crystal optics for second-harmonic generation (r2SCAN's bands, shifted to HSE06's gap) predicts that KCdAs3O6 [P3, trigonal] (wavelength: 1064) has a walk-off of the best phase-matched direction at 1064 nm of 4.2 degrees, a birefringence at 1064 nm of 0.105 and a shortest phase-matched harmonic of 400 nm. crystal optics for second-harmonic generation (r2SCAN's bands, shifted to HSE06's gap) predicts that CaPbTi2O6 [Amm2, orthorhombic] (wavelength: 1064) has a walk-off of the best phase-matched direction at 1064 nm of 1.8 degrees, a birefringence at 1064 nm of 0.077 and a shortest phase-matched harmonic of 468 nm. crystal optics for second-harmonic generation (r2SCAN's bands, shifted to HSE06's gap) predicts that KLiSeO3 [Cc, monoclinic] (wavelength: 1064) has a walk-off of the best phase-matched direction at 1064 nm of 2.8 degrees, a birefringence at 1064 nm of 0.073 and a shortest phase-matched harmonic of 270 nm. crystal optics for second-harmonic generation (r2SCAN's bands, shifted to HSE06's gap) gives NaBiTi2O6 [R3] (wavelength: 1064) a walk-off of the best phase-matched direction at 1064 nm of 5.3 degrees, a birefringence at 1064 nm of 0.194 and a shortest phase-matched harmonic of 372 nm. crystal optics for second-harmonic generation (r2SCAN+rVV10's bands, shifted to HSE06's gap) predicts that Pb2(CO3)F2 [Cm, monoclinic] (wavelength: 1064) has a walk-off of the best phase-matched direction at 1064 nm of 2.3 degrees, a birefringence at 1064 nm of 0.116 and a shortest phase-matched harmonic of 287 nm. crystal optics for second-harmonic generation (r2SCAN's bands, shifted to HSE06's gap) predicts that LiAlSiS4 [P222] (wavelength: 1064) has a walk-off of the best phase-matched direction at 1064 nm of 1.3 degrees, a birefringence at 1064 nm of 0.063 and a shortest phase-matched harmonic of 490 nm. crystal optics for second-harmonic generation (r2SCAN's bands, shifted to HSE06's gap) gives ScSbO3 [R3m, rhombohedral] (wavelength: 1064) a walk-off of the best phase-matched direction at 1064 nm of 3.5 degrees, a birefringence at 1064 nm of 0.108 and a shortest phase-matched harmonic of 355 nm. crystal optics for second-harmonic generation (r2SCAN's bands, shifted to HSE06's gap) gives RbThTeF3 [P3m1, trigonal] (wavelength: 1064) a walk-off of the best phase-matched direction at 1064 nm of 9.0 degrees, a birefringence at 1064 nm of 0.267 and a shortest phase-matched harmonic of 400 nm. crystal optics for second-harmonic generation (r2SCAN's bands, shifted to HSE06's gap) predicts that Li2Tl2SiO4 [C2] (wavelength: 1064) has a walk-off of the best phase-matched direction at 1064 nm of 1.8 degrees, a birefringence at 1064 nm of 0.117 and a shortest phase-matched harmonic of 402 nm. crystal optics for second-harmonic generation (r2SCAN+rVV10's bands, shifted to HSE06's gap) gives Pb2(NO3)F3 [Cm, monoclinic] (wavelength: 1064) a walk-off of the best phase-matched direction at 1064 nm of 3.2 degrees, a birefringence at 1064 nm of 0.116 and a shortest phase-matched harmonic of 274 nm.